DFT results

We ran r²SCAN on HSE06 geometries on Fe_{Hf} in monoclinic HfO2 (charge -1, spin 5/2, about C1 symmetry, nucleus: O with 3 Hf at 2.11 to 2.23 Å and 1 Fe at 2.20 Å, 2.2 Å from the atom with the most spin) (remark: in a test radical the isotropic part was over 25% off the all-electron value) and found that its isotropic hyperfine interaction with the oxygen-17 nucleus is -8.90 MHz and its anisotropic ¹⁷O hyperfine coupling constant b (A∥ = a + 2b) is -2.75 MHz.
We ran HSE06 on the F_{i}-F_{i} complex in low quartz (SiO2) (charge -1, spin 1/2, about C1 symmetry, nucleus: O with 2 Si at 1.66 to 1.85 Å, with the most spin) (remark: this charge is never the stable one; HSE06, which gave the structure, may spread the hole too far) and found that its isotropic hyperfine interaction with the oxygen-17 nucleus is -55.1 MHz, its anisotropic ¹⁷O hyperfine coupling constant b (A∥ = a + 2b) is -92.0 MHz, its Voronoi spin population of the atom is 0.575 electrons, its l = 0 projected spin population in the atom's PAW sphere is 0.011 electrons and its PAW-sphere p spin population of the atom is 0.480 electrons.
When C on Al's site next to interstitial O in α-Al2O3 (R-3c) (charge 0, spin 1/2, about C1 symmetry, nucleus: O with 3 Al at 1.82 to 1.88 Å and 1 O at 1.84 Å, with the most spin) is calculated with DD-PBE0 on HSE06 geometries (remark: this charge is never the stable one), the isotropic hyperfine interaction with the oxygen-17 nucleus is -111 MHz, the anisotropic ¹⁷O hyperfine coupling constant b (A∥ = a + 2b) is -106 MHz, the e²qQ/h for ¹⁷O is -8.41 MHz and the Voronoi spin population of the atom is 0.614 electrons.